DFT results

r2SCAN+rVV10 gives the reaction O-SiH(NMe2)2* + H2O2 → O-Si(NMe2)2(OH)* + H2O (oxidant's insertion; following O-H* + SiH(NMe2)3 → O-SiH(NMe2)2* + HNMe2; the grafted Si is bonded to one O of the surface) on hydroxylated α-cristobalite SiO2(101) with 4.9 single silanols per nm² (1.63 nm² simulation cell) a Si-O distance at the transition state (a bond that the reaction forms) of 2.76 Å, a H-O distance at the transition state (a bond that the reaction forms, shorter of two) of 1.47 Å, a H-O distance at the transition state (a bond that the reaction forms, longer of two) of 2.00 Å, a Si-H distance at the transition state (a bond that the reaction breaks) of 1.57 Å, a O-O distance at the transition state (a bond that the reaction breaks) of 1.75 Å and a O-H distance at the transition state (a bond that the reaction breaks) of 0.97 Å.